{"formula": "MgHg3ZnTe5", "sg": "R3m", "case": "(11-20) surface, 6.8 Å film", "xc": "WC", "electron affinity χ [eV]": 3.73}
{"formula": "rhombohedral CaSn2Bi2 intermetallic", "sg": "R-3m", "case": "(0001) surface plane, d_slab = 8.9 Å", "xc": "DFT-PBEsol", "electron affinity χ [eV]": 3.71}
{"formula": "hexagonal SrHOBr", "sg": "P6_3mc", "case": "(11-20) surface plane, d_slab = 6.2 Å", "xc": "DFT-r2SCAN", "electron affinity χ [eV]": 1.41}
{"formula": "orthorhombic magnesium manganese selenide Mg2MnSe3", "sg": "Imm2", "case": "(100) surface plane, d_slab = 6.3 Å", "xc": "DFT-r2SCAN", "remark": "not the ground state", "electron affinity χ [eV]": 3.71}
{"formula": "orthorhombic scandium sulfide Sc2S3", "sg": "Fddd", "case": "(100) surface plane, d_slab = 3.7 Å", "xc": "GAM", "electron affinity χ [eV]": 4.08}
{"formula": "CaMgS2", "sg": "Cmcm", "case": "(001) surface, 13.7 Å film", "xc": "PBEsol+D3(BJ)", "electron affinity χ [eV]": 2.11}
{"formula": "cubic Cs2NaAlF6", "sg": "Fm-3m", "case": "(110) surface, 9.1 Å film", "xc": "DFT-r2SCAN", "electron affinity χ [eV]": 1.30}
{"formula": "CaZrP2", "sg": "R3m", "case": "(11-20) surface, 7.6 Å film", "xc": "DFT (LDA)", "electron affinity χ [eV]": 3.99}
{"formula": "tetragonal Na2CdSiSe4", "sg": "I-42m", "case": "(001) surface plane, d_slab = 9.9 Å", "xc": "HISS", "electron affinity χ [eV]": 5.41}
{"formula": "YScIn2N4", "sg": "P21/m", "case": "(010) surface, 8.3 Å film", "xc": "DFT-r2SCAN", "electron affinity χ [eV]": 3.79}
{"formula": "Cd2SnSiP4", "sg": "I-4", "case": "(100) surface, 14.4 Å film", "xc": "DFT-PBEsol", "electron affinity χ [eV]": 4.07}
{"formula": "rhombohedral beryllium zinc selenide Be2Zn3Se5", "sg": "R3m", "case": "(11-20) surface plane, d_slab = 3.8 Å", "xc": "sX-LDA", "electron affinity χ [eV]": 3.20}
{"formula": "HfO2", "sg": "Pca21", "case": "(110) surface, 3.6 Å film", "xc": "DFT-HSE06", "electron affinity χ [eV]": 1.74, "experimental value": "HfO2 (phase not stated): electron affinity = 2.5 eV"}
{"formula": "CdAt2", "case": "two-dimensional crystal", "xc": "DFT-HSE06", "electron affinity χ [eV]": 3.59}
{"formula": "HfTiPt2Se8", "case": "sheet", "xc": "HISS", "remark": "doubtful", "electron affinity χ [eV]": 4.34}
{"formula": "Zn2In2O5", "sg": "R3m", "case": "(11-20) surface, 6.9 Å film", "xc": "PBEsol+D3", "electron affinity χ [eV]": 4.80}
{"formula": "orthorhombic barium magnesium oxide BaMgO2", "sg": "Pnma", "case": "(010) surface plane, d_slab = 6.9 Å", "xc": "DFT-r2SCAN", "remark": "doubtful: the cells may differ in a second way, such as a distortion that only some of them made, so their differences needn't come from the stated change", "electron affinity χ [eV]": 2.17}
{"formula": "rhombohedral GeRhTe3", "sg": "R-3", "case": "two-dimensional crystal, layer count 1", "xc": "rVV10", "electron affinity χ [eV]": 4.55}
{"formula": "monoclinic gallium aluminum nitride Ga2Al5N7", "sg": "C2/m", "case": "(100) surface plane, d_slab = 9.1 Å", "xc": "DFT-HSE06", "remark": "doubtful: the cells may differ in a second way, such as a distortion that only some of them made, so their differences needn't come from the stated change", "electron affinity χ [eV]": 2.39}
{"formula": "monoclinic HfTiS2Se2", "sg": "P2/m", "case": "two-dimensional crystal, layer count 1", "xc": "r²SCAN+D3(BJ)", "electron affinity χ [eV]": 5.58}
{"formula": "tetragonal ordered Cs0.5Li0.5Cl", "sg": "P4/nmm", "case": "(100) surface plane, d_slab = 12.1 Å", "xc": "DFT-r2SCAN", "electron affinity χ [eV]": 0.83}
{"formula": "Bi2Ge2O7", "sg": "C2/m", "case": "(110) surface, 17.0 Å film", "xc": "DFT-HSE06", "electron affinity χ [eV]": 3.52}
{"formula": "Ge3Si", "sg": "I-42d", "case": "(110) surface, 15.9 Å film, hydrogen-capped", "xc": "DFT (LDA)", "electron affinity χ [eV]": 3.29}
{"formula": "LaAgF4", "sg": "P4/mmm", "case": "(101) surface, 13.2 Å film", "xc": "SG4", "electron affinity χ [eV]": 3.25}
{"formula": "tetragonal SrGeN2", "sg": "I-42d", "case": "(110) surface plane, d_slab = 4.0 Å", "xc": "TASK", "electron affinity χ [eV]": 0.86}
{"formula": "trigonal Cd3ZnS3Te", "sg": "P3m1", "case": "(11-20) surface plane, d_slab = 10.3 Å", "xc": "DFT-r2SCAN", "electron affinity χ [eV]": 3.93}
{"formula": "orthorhombic ordered AlP0.5As0.5", "sg": "Pca2_1", "case": "(100) surface plane, d_slab = 10.2 Å", "xc": "SCAN", "electron affinity χ [eV]": 4.11}
{"formula": "Hf2SnS5Se", "case": "neutral vacant Hf site (Va(Hf)) (next to 6 S) in a sheet, simulation box of 27 atoms", "xc": "DFT-HSE06", "remark": "doubtful", "electron affinity χ [eV]": 4.93}
{"formula": "tetragonal AlB2As3", "sg": "I-4m2", "case": "(100) surface plane, d_slab = 8.9 Å", "xc": "DFT-HSE06", "electron affinity χ [eV]": 4.78}
{"formula": "GaAlB2P4", "sg": "Cm", "case": "(010) surface, 8.7 Å film", "xc": "r²SCAN+D3(BJ)-ATM", "electron affinity χ [eV]": 4.65}
{"formula": "triclinic KGeTe3", "sg": "P-1", "case": "(001) surface plane, d_slab = 19.6 Å", "xc": "DFT (LDA)", "electron affinity χ [eV]": 3.75}
{"formula": "CsHSe", "case": "slab model of the (100) surface, around 10 Å in thickness, indices relative to the ordered structure's axes, outermost Cs exchanged for Tl", "xc": "optB86b-vdW", "electron affinity χ [eV]": 2.87}